Computed values

reaction of MoO2F2 with HI to form MoO2FI and HF in the gas phase by transition-state theory with Eckart tunneling on ωB97M-V//ωB97X-D3(BJ) (remark: this method missed its lab check on rates) => log₁₀ of the second-order rate constant (cm³ molecule⁻¹ s⁻¹) in the infinite-pressure limit at 100 °C -21.0, log₁₀ of the second-order rate constant (cm³ molecule⁻¹ s⁻¹) in the infinite-pressure limit at 200 °C -19.4, log₁₀ of the second-order rate constant (cm³ molecule⁻¹ s⁻¹) in the infinite-pressure limit at 300 °C -18.3, log₁₀ of the second-order rate constant (cm³ molecule⁻¹ s⁻¹) in the infinite-pressure limit at 400 °C -17.5
OH-covered monoclinic HfO2(-111) (2.3 terminal OH nm⁻², 2.3 bridging OH nm⁻²), band of the antisymmetric Hf-O stretch of O bonded to two Hf (mixed with the skeletal bend at Hf bonded to seven O; one mode per cell) at the reacting site before the step (O)2HfCl2* + H2O → (O)2HfCl(OH)* + HCl (earlier: HfCl4 binds at O-H and loses Cl as HCl, then the grafted group loses Cl as HCl to another O-H), 1.3 nm² per periodic cell by DFT-PBEsol (remark: not checked against measurements) => absolute IR intensity A per cell (E-field perpendicular to the surface) 110 km/mol
Si–Ge bond scission in aqueous SiH2(GeH3)-GeH3, a molecular model of SiGe, by H2O with the aid of H3PO4, microsolvated by 3 additional H2O, c(etchant) = 1 mol/L, direct path without an adduct by ωB97M-V/SMD//B3LYP-D4 (remark: this method missed its lab check; ωB97M-V's barriers for Ge and SiGe are far above those from measured etch rates) => gas-phase electronic contribution to ΔG‡ at 25 °C 141.5 kJ/mol, continuum solvation component of the Gibbs free energy barrier at 25 °C -53.8 kJ/mol, ZPE part of the Gibbs barrier (25 °C) -7.2 kJ/mol, thermal correction to ΔH‡ at 25 °C (ZPE not included) 0.9 kJ/mol, entropy term (-TΔS) of the free energy barrier at 25 °C 51.8 kJ/mol
gas-phase dissociative electron attachment e⁻ + CMe4 → tBu⁻ + CH3, parent molecule: neopentane by B2GP-PLYP-D3(BJ)//ωB97X-D3(BJ) (remark: not checked against measurements) => 0 K thermochemical limit for the reaction 3.70 eV
P42/nmc tetragonal HfO2, Lu on 12.5% of cation sites, compensating O vacancies on 3.12% of O sites, unstressed, disorder represented by a single Hf28Lu4O62 quasirandom cell by DFT (r2SCAN) (remark: not checked against measurements; the tetragonal cell is distorted, and is tetragonal only on average) => average ion-clamped dielectric constant ε_∞ 4.61
otherwise H-covered Si(001)-2×1, band of the symmetric Ge-H stretch of GeH3 bonded to Si (one mode per cell) at the reacting site after the step Ge2H6(g) → GeH3* + GeH3* (at neighbouring atoms of two dimers in one row (bare Si and bare Ge)), 2.4 nm² cell by rev-vdW-DF2 (remark: the product may have lower forms) => harmonic vibrational frequency 2039 cm⁻¹
non-crystalline In-Zn oxide of metal composition In:Zn = 1:5, O atom (bonded to 1 In and 3 Zn; 3.59 Å from the defect) at an O vacancy holding one H (charge -1; as H on metal; the missing O was bonded to 4 Zn; nearest metals Zn at 1.8 Å, Zn at 1.9 Å, Zn at 2.1 Å, Zn at 2.7 Å and Zn at 3.1 Å) by HSE06 on r2SCAN geometries (remark: such values missed their lab check; a learned potential made the glass; it may ionize in a larger cell; metals trap two of the electrons, and in HSE06 such forms are almost never as stable as charge +1) => ¹⁷O C_Q -3.07 MHz
holes self-trapped as a peroxide in the +2 charge state in amorphous indium gallium oxide (In:Ga atomic ratio 1:1), on atoms within a few Å of an O site at the top of the valence band, originally bonded to In at 2.00 Å, In at 2.04 Å by DD-PBE0 (remark: a learned potential made the glass; not checked against measurements, and a related check on crystals missed; a single hole may be bound too weakly; one site in one model; includes a lasting rearrangement of the glass) => E_c − ε(+/2+) 1.67 eV, ε(+/2+) − E_v 1.78 eV
N-doped amorphous In-Zn-O (one N_O, In:Zn = 2:1), fourfold O site in the pristine host with Zn at 2.09 Å and In at 2.15, 2.17 and 2.21 Å, E_F = E_C, ½N2 and ½O2 as references by DFT (r2SCAN) (remark: a learned potential made the glass; not checked against measurements, and a related check on crystals missed; one site in one model) => formation energy in charge state +1 4.72 eV
triclinic Ge4Se3S (space group P-1, triclinic), Al_i center, chemically ordered alloy by hybrid DFT (HSE06) (remark: a lower state may be missing; this method missed its lab check) => ε(+/3+) − E_v 0.42 eV, E_c − ε(+/3+) 1.04 eV
AlN with 16.7% cation-site B doping in the layered-hexagonal (h-BN-type) phase, layers held planar, epitaxial constraint: wurtzite-phase (0001), biaxial strain +3%, single quasirandom configuration, Al40B8N48 by DFT-PBEsol (remark: the same calculation in HSE06 missed its lab check) => calculated energy gap (counting any defect levels) 3.13 eV
CH3(ads) → CH2(ads) + H(ads) on Rh(111) (CH3 precoverage 7.9 nm⁻²), slab cell with a surface area of 1.01 nm² by RPBE//rev-vdW-DF2 (remark: not checked against measurements; the layer rearranges into a higher form than its reference, and a lower one may exist; the search may have missed a lower arrangement of the layer) => ΔE_r (each adsorbed species calculated separately) 0.21 eV
2H-MoS2, Y_Mo center, best-case growth conditions for incorporation, μ_Y = -5.95 eV and μ_Mo = -2.81 eV with the elemental standard states as zero by r2SCAN+rVV10 with HSE06 band edges (remark: the defect may not keep this charge in a larger cell; not checked against measurements) => defect formation energy at the valence band maximum (q = +1) 4.31 eV
gaseous [ZnH(NEtMe)]2 by PBE0-D3(BJ) => interatomic distance between the central zinc atom and the hydrogen atom of the ligand 1.538 Å, interatomic distance between the central zinc atom and the nitrogen atom of the ligand 2.030 Å, partial charge on the central Zn from IAO population analysis 1.21 e, Q_Bader of the central Zn 0.93 e, distance between the two central atoms 2.868 Å
3-layer WS2 slab with the stacking sequence AbA BcB CaC, stacking notation starts at the bottom, capitals mark anions by r2SCAN+rVV10 (remark: not checked against measurements) => change in average atomic-site electrostatic potential from layer 1 to layer 2 (numbered from the bottom up) -46.8 mV, number of electrons transferred per unit area from layer 1 to layer 2 above it 1.61 ×10¹² cm⁻², change in average atomic-site electrostatic potential from layer 2 to layer 3 (numbered from the bottom up) -60.5 mV, number of electrons transferred per unit area from layer 2 to layer 3 above it 1.71 ×10¹² cm⁻²
amorphous InGaZnO4 quenched at 270 K/ps, O atom (bonded to 2 In, 1 Ga and 1 Zn; 3.19 Å from the defect) at an O vacancy holding one H (charge +1; as H on metal; the missing O was bonded to 2 In and 2 Zn; nearest metals Zn at 1.7 Å, Zn at 2.0 Å, In at 2.1 Å, In at 3.0 Å and In at 3.5 Å) by HSE06 on r2SCAN geometries (remark: such values missed their lab check; a learned potential made the glass; the sign means little, as η is near 1) => ¹⁷O C_Q -1.27 MHz